{"compound": "YAG (Y3Al5O12)", "space_group": "Ia-3d", "system": "N on O's site, with the pure elements as reservoirs", "method": "DFT-HSE06", "remark": "not checked against measurements", "formation energy at the VBM for charge state +3 [eV]": 0.74}
{"compound": "rhombohedral perovskite LaAlO₃", "system": "lithium interstitial (Liᵢ), dopant-favourable growth limit, μ_Li − μ_Li(elemental) = -0.21 eV", "method": "r2SCAN with HSE06 band edges", "remark": "a lower state may be missing; not checked against measurements", "formation energy at the VBM for charge state +1 [eV]": -1.11, "formation energy with the Fermi level at midgap [eV]": 1.55}
{"compound": "ordered AlSb₀.₅As₀.₅", "space_group": "P-4m2, no. 115", "system": "lithium replacing aluminum (LiAl), alloy with ordered site occupancies, growth conditions best suited to forming the defect, μ_Li − μ_Li(elemental) = -1.01 eV, μ_Al − μ_Al(elemental) = -0.48 eV", "method": "r2SCAN+rVV10 with HSE06 band edges", "remark": "not checked against measurements", "formation energy at the VBM for charge state -1 [eV]": 2.21, "formation energy at the VBM for charge state -2 [eV]": 3.04, "formation energy with the Fermi level at midgap [eV]": 1.54}
{"compound": "zinc-blende GaP", "space_group": "F-43m, no. 216", "system": "iridium replacing gallium (IrGa), Δμ_i = 0 for all elements, relative to the elemental phases", "method": "DFT-HSE06", "remark": "a hybrid suits this metal reservoir poorly; not checked against measurements", "formation energy at the VBM for charge state -2 [eV]": 4.85}
{"compound": "ordered Ga₀.₇₅Al₀.₂₅P", "space_group": "P-43m, no. 215", "system": "gold interstitial (Auᵢ), ordered phase of the alloy, optimal growth conditions for incorporation, Au chemical potential 0 eV relative to its elemental reference", "method": "r2SCAN with HSE06 band edges", "remark": "a lower state may be missing; not checked against measurements", "formation energy at the VBM for charge state +2 [eV]": 2.17, "formation energy at the VBM for charge state +1 [eV]": 1.85, "formation energy at the VBM for charge state 0 [eV]": 3.38, "formation energy at the VBM for charge state -1 [eV]": 4.91, "formation energy with the Fermi level at midgap [eV]": 3.00}
{"compound": "Ga7AlAs8", "space_group": "F-43m", "system": "interstitial B, an ordered alloy, in the growth that favours it most, with chemical potentials relative to the elements of -0.09 eV for B", "method": "r2SCAN with HSE06 band edges", "remark": "a lower state may be missing; not checked against measurements", "formation energy at the VBM for charge state +2 [eV]": 3.45, "formation energy at the VBM for charge state +1 [eV]": 3.31, "formation energy at the VBM for charge state 0 [eV]": 4.42, "formation energy at the VBM for charge state -1 [eV]": 5.48, "formation energy with the Fermi level at midgap [eV]": 4.05}
{"compound": "rhombohedral Bi₂Te₃", "space_group": "R-3m, no. 166", "system": "palladium interstitial (Pdᵢ), dopant-favourable growth limit, μ_Pd − μ_Pd(elemental) = -0.54 eV", "method": "r2SCAN+rVV10 with HSE06 band edges", "remark": "a lower state may be missing; the defect may not keep this charge in a larger cell; not checked against measurements", "formation energy at the VBM for charge state +3 [eV]": 1.16}
{"compound": "ordered GeSe₀.₇₅S₀.₂₅", "space_group": "P-1, no. 2", "system": "scandium replacing germanium (ScGe), ordered alloy, site 2i, 1 × S + 2 × Se at ⟨d⟩ = 2.53 Å, defect-favouring growth conditions, Δμ(Sc) = -4.65 eV and Δμ(Ge) = 0 eV vs. the elements", "method": "r2SCAN+rVV10 with HSE06 band edges", "remark": "not checked against measurements", "formation energy at the VBM for charge state +1 [eV]": 1.00, "formation energy with the Fermi level at midgap [eV]": 1.73}
{"compound": "ordered Hf₀.₅Zr₀.₅O₂", "space_group": "Cmmm, no. 65", "system": "gold interstitial (Auᵢ), dopant-favourable growth limit, μ_Au − μ_Au(elemental) = 0 eV", "method": "r2SCAN with HSE06 band edges", "remark": "a lower state may be missing; not checked against measurements", "formation energy at the VBM for charge state +3 [eV]": -1.49, "formation energy at the VBM for charge state +2 [eV]": 0.33, "formation energy at the VBM for charge state +1 [eV]": 2.06, "formation energy at the VBM for charge state 0 [eV]": 6.09, "formation energy at the VBM for charge state -1 [eV]": 9.28, "formation energy with the Fermi level at midgap [eV]": 4.71}
{"compound": "ordered Mg₀.₇₅Cd₀.₂₅Te", "space_group": "P-43m, no. 215", "system": "phosphorus replacing magnesium (PMg), alloy with ordered site occupancies, growth conditions best suited to forming the defect, μ_P − μ_P(elemental) = -0.01 eV, μ_Mg − μ_Mg(elemental) = -1.96 eV", "method": "r2SCAN+rVV10 with HSE06 band edges", "remark": "the defect may not keep this charge in a larger cell; an unsure finite-size correction; not checked against measurements", "formation energy at the VBM for charge state +3 [eV]": 0.70}
{"compound": "zinc-blende BP", "space_group": "F-43m", "system": "Te on P's site, in the growth that favours it most, with chemical potentials relative to the elements of 0 eV for Te and -0.7 eV for P", "method": "r2SCAN with HSE06 band edges", "remark": "not checked against measurements", "formation energy at the VBM for charge state +1 [eV]": 1.62, "formation energy with the Fermi level at midgap [eV]": 2.60}
{"compound": "luzonite-type Ga₀.₇₅Al₀.₂₅As", "system": "cobalt replacing gallium (CoGa), alloy with ordered site occupancies, growth conditions best suited to forming the defect, μ_Co − μ_Co(elemental) = -0.17 eV, μ_Ga − μ_Ga(elemental) = -0.56 eV", "method": "r2SCAN with HSE06 band edges", "remark": "the defect may not keep this charge in a larger cell; not checked against measurements", "formation energy at the VBM for charge state +1 [eV]": 2.07}